formula  symmetry  theory  result  experiment
orthorhombic Lu2GeO5  No. 62  r2SCAN shifted to the HSE06 gap  n_a(589 nm) 1.92; index of refraction along b at a wavelength of 589 nm 1.93; n (E ∥ c, λ = 589 nm) 1.93  -
tetragonal yttrium neptunium oxide Y2NpO6  No. 136  r2SCAN shifted to the HSE06 gap  ordinary index n_o at 589 nm (E ⊥ c) 2.05; n (E ∥ c, λ = 589 nm) 2.16  -
tetragonal Tb2O2Te  No. 139  r2SCAN shifted to the HSE06 gap  ordinary index n_o at 589 nm (E ⊥ c) 2.80; n (E ∥ c, λ = 589 nm) 2.45  -
GdTeAt  Pmmn  r2SCAN+rVV10 shifted to the HSE06 gap  n_a(589 nm) 2.95; index of refraction along b at a wavelength of 589 nm 3.14; n (E ∥ c, λ = 589 nm) 2.74  -
monoclinic potassium copper fluoride KCuF6  No. 12  r2SCAN shifted to the HSE06 gap  n(589 nm) at 15° from the a axis 2.17; index of refraction along b at a wavelength of 589 nm 2.19; 589 nm refractive index for polarization 49° off the c-axis 2.35  -
NaTl3Fe2Cl8  C2  r2SCAN+U+rVV10 shifted to the HSE06 gap  RI at 589 nm (almost normal to the bc plane) 1.89; index of refraction along b at a wavelength of 589 nm 1.91; 589 nm refractive index for polarization 5° off the c-axis 1.95  -
triclinic C18H12CrF6  No. 2  r2SCAN+rVV10 shifted to the HSE06 gap  n(589 nm) at 6° from the a axis 1.82; index of refraction at 589 nm along a principal axis tilted 40° from b 1.85; 589 nm refractive index for polarization 42° off the c-axis 1.91  -
C7H7CuNO6  C2/c  r2SCAN+rVV10 shifted to the HSE06 gap  refractive index along c* at a wavelength of 589 nm 1.53; n_a(589 nm) 1.81; index of refraction along b at a wavelength of 589 nm 1.83  -
PuO(AsO4)  C2/c  r2SCAN shifted to the HSE06 gap  index of refraction along b at a wavelength of 589 nm 1.97; RI at 589 nm (almost normal to the bc plane) 1.98; 589 nm refractive index for polarization 3° off the c-axis 2.23  -
orthorhombic magnesium scandium gallium sulfide MgScGaS4  No. 62  r2SCAN shifted to the HSE06 gap  n_a(589 nm) 2.41; index of refraction along b at a wavelength of 589 nm 2.48; n (E ∥ c, λ = 589 nm) 2.53  -
tetragonal K2OsO2Cl4  No. 139  r2SCAN shifted to the HSE06 gap  ordinary index n_o at 589 nm (E ⊥ c) 1.83; n (E ∥ c, λ = 589 nm) 2.11  refractive index 1.757 (tetragonal, single crystal, at 589.3 nm, in the basal plane), refractive index 1.665 (tetragonal, single crystal, at 589.3 nm, along c)
monoclinic CuBSeS  No. 9  r2SCAN shifted to the HSE06 gap  n (E ∥ c, λ = 589 nm) 2.89; index of refraction along b at a wavelength of 589 nm 2.97; RI (589 nm, ⊥ bc plane) 3.02  -